Calculated properties

We ran r2SCAN+U on TlBa2Cu2CmO7 in Pmm2, orthorhombic and found that its thallium electric field gradient (V_zz) is -40.8 ×10²¹ V/m², its EFG asymmetry (Tl) is 0.77, its barium electric field gradient (V_zz) is -5.68 ×10²¹ V/m², its EFG asymmetry (Ba) is 0.17, its magnitude of C_Q(Ba) is 32.4 MHz and its max. NQR freq. (Ba) is 16.3 MHz.
We ran r2SCAN+rVV10 on C10H16I2N2O2 in P2_1/c, monoclinic and found that its oxygen electric field gradient (V_zz) is -12.9 ×10²¹ V/m², its EFG asymmetry (O) is 0.86, its magnitude of C_Q(O) is 8.00 MHz, its max. NQR freq. (O) is 2.17 MHz, its nitrogen electric field gradient (V_zz) is 2.75 ×10²¹ V/m² and its EFG asymmetry (N) is 0.37.